Calculated properties

| Crystal | Theory | Remark | Common logarithm of an upper bound to k in s⁻¹ at 300 °C, N$_{2}$ bath gas at 100 Pa |
|---|---|---|---|
| the gas-phase reaction WH2Cp2 → WH2Cp + Cp | a collision-limit estimate on ωB97M(2)//PBE0-D3(BJ) with Lindemann falloff | not checked against measurements; far from the other functionals; a ground state's spin is unsure; the products need a change of spin | -29.5 |
| gas-phase reaction CH3C(CH3)NCHCH2 → CH3C(CH3)N + CH2CH | a collision-limit estimate on PBE0-D3(BJ) with Lindemann falloff | not checked against measurements | -13.6 |
| gas-phase reaction RuH2(PF3)4 → RuH2(PF3)3 + PF3 | a collision-limit estimate on PBE0-D3(BJ) with Lindemann falloff | not checked against measurements | 2.1 |
| gas-phase reaction CH2CCHNH2 → CH2CCH + NH2 | a collision-limit estimate on ωB97M(2)//PBE0-D3(BJ) with Lindemann falloff | not checked against measurements | -11.7 |